Simulation summary

Crystal, Symmetry, System, Theory, Remark, Result
RuNi6Pd2, "Immm, #71", -, PET-OMat-S (machine-learned potential), -, softest optical mode frequency at q = 0 (negative if unstable) 112.5 1/cm
Mn4PdPtNi4, "P4/m, #83", -, r²SCAN+rVV10, -, softest optical mode frequency at q = 0 (negative if unstable) 113.5 1/cm
C2H6Zn, "P2_1/c, #14", P = 4 GPa, rVV10, -, softest optical mode frequency at q = 0 (negative if unstable) 73.96 1/cm
Co2Cu, "P-3m1, #164", -, MACE-MPA-0 (machine-learned potential), -, softest optical mode frequency at q = 0 (negative if unstable) 106.2 1/cm
HfPd2In, "P4/mmm, #123", "ε = +1.5% along [100], all other strain components zero", GGA-PBEsol, -, softest optical mode frequency at q = 0 (negative if unstable) 82.66 1/cm
Mn2Fe3GaS8, "R-3m, #166", -, GGA-PBEsol, -, softest optical mode frequency at q = 0 (negative if unstable) 59.75 1/cm
C16H6N4O4, "P2_1, #4", P = 6 GPa, PET-OMAD-S+D3(BJ) (machine-learned potential), -, softest optical mode frequency at q = 0 (negative if unstable) 34.27 1/cm
ZrAu6Al, "P4/mmm, #123", -, GGA-PBEsol, -, softest optical mode frequency at q = 0 (negative if unstable) 21.78 1/cm
C10H18Br2N4S2Sn, "P-1, #2", P = 1 GPa, rVV10, -, softest optical mode frequency at q = 0 (negative if unstable) 42.49 1/cm
Fe3Pd8, "C2/m, #12", -, EAM (force field), -, softest optical mode frequency at q = 0 (negative if unstable) 65.58 1/cm
NaAlS2, P-3m1, -, SevenNet-0+D3(BJ) (machine-learned potential), -, softest optical mode frequency at q = 0 (negative if unstable) 127.1 1/cm
Mo2W5, "R-3m, #166", -, HSE06, -, softest optical mode frequency at q = 0 (negative if unstable) 150.7 1/cm
CO2-III, Cmce, +0.75% biaxial strain in the (010) plane, rVV10, -, softest optical mode frequency at q = 0 (negative if unstable) 52.89 1/cm
Si3CoPt4, "C2/m, #12", -, PET-OMat-S (machine-learned potential), -, softest optical mode frequency at q = 0 (negative if unstable) 70.75 1/cm
Ta4Ag, "I4/m, #87", -, GGA-PBEsol, -, softest optical mode frequency at q = 0 (negative if unstable) 102.6 1/cm
InAl3N4, "Pm, #6", (001) in-plane biaxial strain of +2%, GGA-PBEsol, -, softest optical mode frequency at q = 0 (negative if unstable) 135.5 1/cm; average ε_∞ 5.363; orientationally averaged refractive index in the long-wavelength limit 2.316
AgAu3In4O8, "Imm2, #44", -, MACE-MPA-0 (machine-learned potential), -, softest optical mode frequency at q = 0 (negative if unstable) 41.28 1/cm
Sn2Te5, C2/m, -, PET-MAD-S 1.6 (machine-learned potential), -, softest optical mode frequency at q = 0 (negative if unstable) 25.07 1/cm
MnFe3Co2Ni2, "Amm2, #38", -, MEAM (force field), -, softest optical mode frequency at q = 0 (negative if unstable) 37.55 1/cm
Sn2N2BrI, "Pmm2, #25", -, r²SCAN+D3(BJ), -, softest optical mode frequency at q = 0 (negative if unstable) 47.43 1/cm
Ca4ZnCd, "P4/nmm, #129", -, PET-MAD-S 1.6 (machine-learned potential), -, softest optical mode frequency at q = 0 (negative if unstable) 30.75 1/cm
Ba3CaSn2O8, "P-3m1, #164", -, rigid-ion Morse (force field), -, softest optical mode frequency at q = 0 (negative if unstable) -77.27 1/cm
MoPd3, P63/mmc, -, GGA-PBEsol, -, softest optical mode frequency at q = 0 (negative if unstable) 98.95 1/cm
CsTlSe, "P4/nmm, #129", -, SevenNet-0 (machine-learned potential), doubtful: it relaxed to a cell whose proportions differ from the given one's by over 8%, softest optical mode frequency at q = 0 (negative if unstable) 29.79 1/cm